hydroxylated α-cristobalite SiO2(101) with 4.9 single silanols per nm², reaction O-AlMe2* + H2O → O-AlMe(OH)* + CH4 (co-reactant's ligand exchange; following O-H* + AlMe3 → O-AlMe2* + CH4; the grafted Al is bonded to one O and one OH of the surface), 1.63 nm² slab cell | ωB97M-V//r2SCAN+rVV10 with a CCSD(T) cluster correction (remark: not checked against measurements; includes a rearrangement after desorption) | desorption energy of the gaseous product -0.39 eV
the reaction Sc(Cp)* → Sc(cyclo[CCHCHCHCH])* + H* on Al/Sc-terminated Al3Sc(111) precovered with 13.8 Al per nm², 1.16 nm² cell | optB88-vdW//rev-vdW-DF2 (remark: the same calculation in rev-vdW-DF2 missed its lab check on clean surfaces' barriers) | activation barrier from the adsorbed reactant 1.69 eV | energy of the transition state less that on the clean surface, both relative to the gas 0.75 eV
Ti2Ni2In [P42/mnm], r2SCAN structure | r2SCAN meta-GGA | mean Fermi velocity 3.04 ×10⁵ m/s
cubic diamond (C), Mg on a lattice site (MgC) | DD-RSH-CAM | zero phonon line (hole capture at charge -2) 3.14 eV | relaxation energy (hole capture at charge -2) 0.11 eV | mean phonon energy (hole capture at charge -2) 140 meV | lower bound on the Huang Rhys factor (hole capture at charge -2) 0.8 | classical barrier to nonradiative capture (hole capture at charge -2) 20.13 eV | emission peak if radiative (hole capture at charge -2) 3.02 eV